Computed values

formula  space group  system  functional  E_vac − EF [eV]
Ta5GeB2  I4/mcm  (110) surface, ending in half a plane of Ta over B  r2SCAN  4.07
(110) cubic Co₄TiMg surface  F-43m  terminated by 2 Co over MgTiCo₂  r2SCAN  3.98
Ni6Si2B  P-62m  (11-21) surface, ending in NiB over 3 Ni  r2SCAN  5.09
Sc2TiRh5B2  P4/mbm  (100) surface, ending in B over Rh  r2SCAN  4.77